- gaseous Mo(CO)4(NH3)⁺, doublet, cation of: amminetetracarbonylmolybdenum: ωB97X-D3(BJ) largest C-Mo-N angle 172 degrees
- adlayer of Me-amd on Al-terminated RuAl(100), 1.07 nm² cell, Me-amd: N,N'-dimethylacetamidinate: rev-vdW-DF2 (remark: not checked against measurements; a forced packing, past saturation) mean formation energy per adsorbate (4.7 per nm², against CH4(g), NH3(g) and H2(g)) 3.39 eV, mean formation energy per adsorbate (5.6 per nm², against CH4(g), NH3(g) and H2(g)) 4.65 eV
- a-InGaZnO₄ cooled at a rate of 270 × 10¹² K/s, O atom (bonded to 3 Zn; 3.12 Å from the defect) at interstitial H (charge +1; as a hydroxyl; nearest metals Zn at 2.4 Å, Zn at 2.6 Å, In at 2.7 Å, Ga at 3.0 Å and In at 3.0 Å): HSE06 on r2SCAN geometries (remark: such values missed their lab check; a learned potential made the glass; includes a lasting rearrangement of the glass) quadrupole coupling C_Q of ¹⁷O 5.04 MHz
- fcc ScH₂: optB88-vdW//rev-vdW-DF2 (remark: not checked against measurements) harmonic enthalpy of formation at 298 K (from solid Sc and H2 gas at 1 bar) -0.725 eV/atom
- amorphous TiO2 with 4.1 OH per nm², reaction O-H* + hexyne → O-(hexyne·H)* (hexyne = 3-hexyne), 1.46 nm² cell, gas at 10 Pa: transition-state theory on optB88-vdW//r2SCAN+rVV10 (remark: r2SCAN+rVV10 missed its lab check on sticking probabilities; one patch of a glass that a learned potential made; the product can fall back, so it assumes a further step that takes 1 s; the saddle may be that of another motion) log10 of the net rate per site in s⁻¹, ignoring competing reactions (150 °C) -0.8, log10 of the net rate per site in s⁻¹, ignoring competing reactions (250 °C) -3.5, log10 of the net rate per site in s⁻¹, ignoring competing reactions (350 °C) -5.4, log10 of the net rate per site in s⁻¹, ignoring competing reactions (450 °C) -6.7
- adsorbed layer of B atoms on Pt(111), cell cross-section 1.29 nm^2: rev-vdW-DF2 (remark: the surface itself rearranges; lies above a mixture of thinner and denser layers in rev-vdW-DF2; may be far too high, as forms that rebuild the surface were set aside) mean formation energy per adsorbate (11.7 per nm², against BH3(g) and H2(g)) -1.43 eV, mean formation energy per adsorbate (16.3 per nm², against BH3(g) and H2(g)) -1.25 eV
- gas-phase SiCl₂(PH₃) fragmenting into SiCl(PH₃) and atomic chlorine: r2SCAN-D4//ωB97X-D3(BJ) (remark: not checked against measurements) bond dissociation energy at 0 K 4.03 eV
- Zr(NMe2)4 adsorbed on hydroxylated monoclinic HfO2(-111), with 2.3 terminal OH and 2.3 bridging OH per nm², associative (non-dissociative) adsorption at 0.76 nm⁻²: r2SCAN+rVV10 in VASP (remark: not checked against measurements; at best metastable, as a reacted form is lower in r2SCAN+rVV10) adsorption energy (negative if bound) -3.25 eV
- Σ67 (337)[1-10] symmetric tilt grain boundary in fcc Ir: LAK + Landauer transport (remark: the same calculation in r2SCAN missed its lab check) specific resistance 0.634 fΩ m², mean electron reflection probability 55.8 %, Landauer conductance per area 0.8803 ×10¹⁵ S/m²
- rhombohedral BaTiO3 (R3m), B on Ba's site, with the pure elements as reservoirs: HSE (remark: not checked against measurements) formation energy with Fermi level in mid gap 2.71 eV, most stable charge with Fermi level in mid gap 1 e, formation energy with Fermi level at valence band top (charge +1) 0.56 eV
- gas-phase reaction SiH3N(C(CH3)(NCH3))(CH3) → HMe-amd + SiH2, HMe-amd: N,N'-dimethylacetamidine: PBE0-D3(BJ) magnitude of the transition state's imaginary frequency 1372 cm-1, Si-N distance in the transition state (breaking bond) 2.769 Å, Si-H distance in the transition state (breaking bond) 1.747 Å, N-H distance in the transition state (forming bond) 1.34 Å
- amorphous SiO₂ surface with 4.1 OH groups per nm², band of the antisymmetric Si-Cl stretch of Cl bonded to Si (one mode per cell) at the reacting site before the step O-SiHCl2* + H2O → O-SiHCl(OH)* + HCl (earlier: SiHCl3 binds at O-H and loses Cl as HCl), supercell cross-section 1.5 nm²: r2SCAN+rVV10 (remark: not checked against measurements; one small patch, and a learned potential made the glass; less sure, as it couples to atoms that were held) infrared intensity (per cell, field normal to the surface) 34 km/mol